DFT results

PBE0-D3(BJ) predicts that gaseous [Be(OiPr)2]2 has a shortest Be-O bond length (center to ligand) of 1.453 Å, a maximum centre–ligand Be–O bond distance of 1.579 Å, a q(Be) of the central atom, IAO of 1.62 e, a Q_Bader of the central Be of 1.73 e and an interatomic distance between the two central atoms of 2.199 Å.